Computed values

Calculations on Re_In in free-standing monolayer InSe with dielectric-dependent range-separated hybrid r²SCAN yield a favored charge state with the Fermi energy at the gap centre of 0.00 e, a most positive thermodynamically stable charge of 1 e and a minimum stable charge state of -1 e.

With HSE, we obtain for tantalum at the hafnium position (TaHf) in HZO (No. 7) (polar orthorhombic phase, Hf and Zr in alternate (001) planes, charge 0, spin 1/2, about C1 symmetry, nucleus: Zr with 7 O at 2.04 to 2.26 Å, 3.46 Å from the atom with the most spin) (remark: hardly checked against measurements for such a metal; the isotropic part is numerically unsure by about 3 MHz; the isotropic part lacks core polarization) a smallest-magnitude principal value of the ⁹¹Zr hyperfine tensor of -6.93 MHz, an intermediate-magnitude principal value of the ⁹¹Zr hyperfine tensor of -7.27 MHz and a largest-magnitude principal value of the ⁹¹Zr hyperfine tensor of -8.22 MHz.

With r²SCAN+rVV10, we obtain for a short-circuited metal-insulator-metal stack (metal: Mo(110), insulator: wurtzite Al$_{0.67}$Sc$_{0.33}$N(0001)) (8 cation planes thick, ordered alloy with zigzag chains of the rarer cation, bcc Mo strained to fit the film, abrupt single-domain model, polarized from bottom to top, with one N vacancy in the layer of cation plane 3 from the bottom, one per 83 Å², neutral cell, planes counted from the interface that the polarization points away from) (remark: not checked against measurements) a N(E$_{F}$) in cation plane 1 of 0.048 per eV per cation, a N(E$_{F}$) in cation plane 2 of 0.0080 per eV per cation, a N(E$_{F}$) in cation plane 3 of 0.0013 per eV per cation, a N(E$_{F}$) in cation plane 4 of 0.00021 per eV per cation, a N(E$_{F}$) in cation plane 5 of 0.00029 per eV per cation and a N(E$_{F}$) in cation plane 6 of 0.0013 per eV per cation.

Calculations on an In atom (with a share of the trapped electrons; neighbours O at 2.16, 2.26, 2.33, 2.40 and 2.42 Å; nearest metal Zn at 2.77 Å; 3.04 Å from the defect) at interstitial H (charge -1; as a hydroxyl; nearest metals Zn at 2.2 Å, In at 2.4 Å, In at 2.6 Å, Zn at 2.7 Å and Zn at 2.8 Å) in amorphous mixed oxide of indium, gallium and zinc in the atomic proportions 2:1:3 with r²SCAN (remark: not checked against measurements; a learned potential made the glass; it may ionize in a larger cell; metals trap two of the electrons, and in HSE06 such forms are almost never as stable as charge +1; without the cell's charged background, about 0.2 eV higher per unit of positive charge; with the core hole its sign may differ) yield an initial-state In 1s core-level shift (CLS) from the mean In binding energy in the defect-free film of -0.13 eV and an initial-state In 1s core-level binding energy shift relative to the same atom in the defect-free structure of 0.05 eV.

Calculations on an O atom (neighbours Zn at 1.86 Å (which has 3 O), Zn at 1.95 Å (4 O), Zn at 2.02 Å (4 O), Zn at 2.12 Å (5 O); 2.69 Å from the defect) at an O vacancy (charge +2; the missing O was bonded to 1 In and 3 Zn; nearest metals Zn at 2.2 Å, Zn at 2.4 Å, Zn at 2.4 Å, In at 2.6 Å and Zn at 3.1 Å) in amorphous InZnO_x (In/Zn = 1/3) with LAK with a full core hole on r²SCAN geometries (remark: such values missed their lab check; a learned potential made the glass) yield an oxygen K-edge absorption threshold shift ΔE relative to the same atom in the absence of the defect of -0.31 eV and an E$_{centroid}$(with defect) − E$_{centroid}$(without defect) for the same atom's O K-edge absorption of 0.56 eV.

With rev-vdW-DF2, we obtain for Sn in place of one Ni atom 3.4 Å below the ferromagnetic Ni(100) surface (remark: this method missed its lab check on pure metals) a defect formation energy of substitutional Sn at Ni site, referenced to solid α-Sn and ferromagnetic elemental Ni of -0.12 eV and an E$_{segr}$ from a like site at 5.2 Å depth to this site (negative if exothermic) of 0.01 eV.

With r²SCAN+rVV10//rev-vdW-DF2, we obtain for SiH$_{2}$I$_{2}$* → SiH$_{2}$I* + I* over Si-terminated CoSi$_{2}$(111) in the presence of 3.4 acetylacetonate (acac) per nm² (1.49 nm² cell, acac: acetylacetonate) (remark: the same calculation in rev-vdW-DF2 missed its lab check on clean surfaces' barriers; the surface itself rearranges; the layer rearranges into a lower form than its reference; the layer has a lower arrangement that the search missed; counts from the reactant's rearranged layer; the top may be too high, as its layer is in a higher form than the reactant's; the barrier may be too low, as DFT didn't follow the whole path; a lower path may have been missed) a barrier height from the adsorbed reactant to the transition state of 1.27 eV.

With r²SCAN+rVV10, we obtain for hexafluoroacetylacetone (enol) adsorbed on amorphous HfO2 with 6.7 F per nm² (molecular adsorption, coverage 0.84 nm⁻²) (remark: not checked against measurements; one small patch, and a learned potential made the glass; the surface is metastable, as it has a lower form; a bond of the surface opens) an E$_{ads}$ (negative for stable adsorption) of -1.48 eV.

Calculations on the aluminum–vacancy pair (VSi–AlSi) in silicon-I (most stable configuration of each charge state) with r²SCAN (remark: the spin is unsure) yield a V$_{rel}$ (q = -1, E$_{F}$ = VBM) of -20.7 Å3, a defect relaxation volume in charge state -1 at E$_{F}$ = E$_{CBM}$ of -17.8 Å3, a rate of change of the formation energy with equibiaxial tensile strain in (001), charge -1, Fermi level at the top of the valence band of 158 meV/%, a strain derivative of the defect formation energy for uniaxial stress along [110] (tensile strain positive), charge state -1, E$_{F}$ at the VBM, minimum over defect orientations of 13 meV/% and a maximum strain derivative of the defect formation energy over orientations, uniaxial tension along [110], charge state -1, Fermi level at the VBM of 135 meV/%.

Calculations on the reaction cyclo[CH2CH2CH2CH2CH2CH]* → cyclo[CH2CH2CH2CH2CHCH]* + H* on Si/Ti-terminated Ti5Si3(0001) with optB88-vdW//rev-vdW-DF2 (remark: the same calculation in rev-vdW-DF2 missed its lab check; the program warned about an electronic state) yield a barrier height from the adsorbed reactant to the transition state of 0.97 eV.

Calculations on a single O adatom on Rh(100) with RPBE (remark: the same calculation in r2SCAN+rVV10 missed its lab check on barriers) yield a lowest-barrier direction's hop activation energy of 0.077 eV.

With r²SCAN, we obtain for monolayer α-In$_{2}$Se$_{3}$-type In$_{2}$SSe$_{2}$ whose planes run S, In, Se, In, Se from the bottom (energy zero: polar form, fourfold metal down, structure: polarization reversed, lattice relaxed for this structure) (remark: not checked against measurements) an energy measured from that of the polar configuration of 6.72 meV per 5-atom cell.

Calculations on the transition state of the gas-phase ligand exchange Nb(N(CH3)2)5 + Al(CH3)3 → Nb(N(CH3)2)4(CH3) + Al(N(CH3)2)(CH3)2 (along the singlet reaction coordinate) with ωB97X-D3(BJ) yield an imag. freq. (abs. value) of 148 cm^-1, an additional inter-reactant Nb–Al bond distance of 2.92 Å, a Mayer bond order of the additional Nb–Al bond between the two reactants of 0.14, an additional inter-reactant N–Al bond distance of 2.35 Å, a Mayer bond order of the additional N–Al bond between the two reactants of 0.30 and a sum of Hirshfeld charges on the atoms of the first reactant of 0.25 e.

Calculations on MoO(PhEt) adsorbed on Mo(321) precovered with 13.2 O per nm² (1.67 nm² cell, PhEt: ethylbenzene) with optB88-vdW//rev-vdW-DF2 (remark: the same calculation in rev-vdW-DF2 missed its lab check on clean surfaces; the layer has a lower arrangement that the search missed) yield a formation energy w.r.t. Mo(s) + CH$_{4}$(g) + H$_{2}$O(g) + H$_{2}$(g) of 4.23 eV.

Calculations on the nitrogen–vacancy centre (VC–NC) in cubic diamond (carbon) (M$_{tot}$ = 2 μ_B at q = -1, M$_{tot}$ = 1 μ_B at q = -2) with r²SCAN (remark: from an extrapolated curve; such values missed their lab check) yield a reorganisation energy λ for q = -2, starting at the q = -1 equilibrium geometry of 0.10 eV and a Huang–Rhys factor in charge state -2, starting from the geometry of charge state -1 of 1.2.

With GGA-PBEsol, we obtain for Ca$_{i}$ migration in zirconium silicate (No. 141) (path: the lowest for long-range travel along one line, charge +2) (remark: not checked against measurements) an activation barrier for hopping of 0.07 eV, a volume of migration, defined as +∂E$_{m}$/∂p of -0.5 Å3, a rate of change of the diffusion barrier with equibiaxial tensile strain in the (001) plane of -5 meV/% and a strain derivative of the migration barrier for uniaxial stress along [100] (tensile strain positive) of -2 meV/%.

Calculations on triniobium aluminide (No. 223) with r²SCAN (remark: not checked against measurements) yield a bulk ballistic conductance per unit area along [10$\bar{1}$] at 300 K of 1.00 ×10¹⁵ S/m².

Calculations on a Zn atom (bonded to 4 O; 2.87 Å from the defect) at interstitial H (charge -1; as H on metal; nearest metals In at 1.8 Å, Zn at 1.8 Å, Zn at 2.8 Å, Zn at 2.9 Å and Zn at 3.0 Å) in amorphous InZnO_x (In/Zn = 1/5) with LAK on r²SCAN geometries (remark: such values missed their lab check; a learned potential made the glass; usually not the lowest form at this charge; the sign means little, as η is near 1) yield a C_Q(⁶⁷Zn) of 16.0 MHz.

Calculations on NbSi2 (P6222) (C40 structure, in shear on (11-20) along [0001], other stresses relaxed) with r²SCAN (remark: past the first instability in r2SCAN) yield a Si–Si distance for the most elongated Si–Si neighbor pair under 21% shear strain of 2.743 Å, a Si–Si distance for the most elongated Si–Si neighbor pair under 21.9% shear strain of 2.754 Å, a Si–Si distance for the most elongated Si–Si neighbor pair under 22.8% shear strain of 2.667 Å and a Si–Si distance for the most elongated Si–Si neighbor pair under 24.5% shear strain of 2.633 Å.

Calculations on the reaction Ru(Me-amd)2(CO)2* → Ru(CH3NC(CH3)NCH2)(Me-amd)(CO)2* + H* on Ru(0001) precovered with 13.2 Al per nm² (1.59 nm² cell, Me-amd: N,N'-dimethylacetamidinate) with harmonic transition-state theory on optB88-vdW//rev-vdW-DF2 (remark: the same calculation in rev-vdW-DF2 missed its lab check on clean surfaces' barriers; the barrier may be too high, as the path starts above the reactants' lowest state; the surface itself rearranges; the layer rearranges into a higher form than its reference, and a lower one may exist; the search may have missed a lower arrangement of the layer; may be too fast, as any rise to the separated fragments isn't counted) yield a log10 of the forward rate constant in s⁻¹ at 200 °C of -8.8, a log10 of the forward rate constant in s⁻¹ at 300 °C of -5.2, a log10 of the forward rate constant in s⁻¹ at 400 °C of -2.5 and a log10 γ at 300 °C, γ = reaction probability per gas-surface collision of -9.8.

With r²SCAN, we obtain for a fluorine–magnesium defect pair (F$_{i}$–Mg$_{Si}$) in 4H-silicon carbide (4H polytype, charge +1, C1 but nearly Cs symmetry, local vibrational mode: the highest of 5, mostly of atoms other than the defect's F and Mg, in a phonon gap) (remark: the ground state's spin is unsure) a fraction of the mode's kinetic energy on a C atom 2.23 Å from the defect's Mg atom of 0.70, a fraction of the mode's kinetic energy on a Si atom 2.58 Å from the defect's Mg atom of 0.06 and a fraction of the mode's kinetic energy on a Si atom 2.57 Å from the defect's Mg atom of 0.05.

Calculations on the gas-phase reaction GeCl$_{2}$I$_{2}$ + HI → GeClI$_{3}$ + HCl with ωB97X-D3(BJ) yield a reacting Ge-Cl bond length in reactant 1 of 2.12 Å, a Ge-Cl Mayer BO (reacting bond, reactant 1) of 1.08, a first reactant's Hirshfeld charge on germanium of 0.31 e, a bond distance d(H–I) (reactant 2, reacting bond) of 1.61 Å and a MBO of the reacting H–I bond in reactant 2 of 0.99.

Calculations on osmium at the aluminum position (OsAl) in 2H-aluminum nitride (charge -2, spin 3/2, about C3v symmetry, nucleus: Al with 4 N at 1.87 to 1.90 Å, 5.22 Å from the atom with the most spin, mean of 6 alike) with r²SCAN on HSE06 geometries (remark: the isotropic part lacks core polarization) yield a ²⁷Al isotropic hyperfine coupling constant of 3.56 MHz and a b(²⁷Al) = (A$_{∥}$ − A$_{iso}$)/2 of 0.30 MHz.

With ωB97M-V/SMD//B3LYP-D4, we obtain for the aqueous cleavage of the Si-O bond of Si(OH)3-OSi(CH3)3 (a cluster model of a silylated oxide or low-k film) by acid hydrolysis with H3O⁺ (3 further explicit waters, etchant at 1 mol/L, associative path) (remark: this method missed its lab check; probably too high, as the hydronium must stay beside the bond) a ΔG of the reactant complex vs. separated reactants (25 °C) of 29.9 kJ/mol, a G(adduct intermediate) − G(separated reactants) at 25 °C of 86.9 kJ/mol, a Gibbs free energy of TS2 (Si–O bond cleavage with H transfer) relative to the separated reactants at 25 °C of 89.3 kJ/mol and a Gibbs free energy of the product complex relative to the separated reactants at 25 °C of 49.5 kJ/mol.